Computed values

A P–Si defect pair (P_In–Si_In) in zincblende indium phosphide (charge +2, spin 1/2, about Cs symmetry, nucleus: P with 3 P at 2.24 to 2.25 Å, part of the defect, 2.8 Å from the atom with the most spin) was studied in HSE (remark: the isotropic part lacks core polarization), where its isotropic ³¹P hyperfine coupling a equals 1562 MHz and its axial ³¹P hyperfine coupling b (A∥ = a + 2b) equals 67.6 MHz.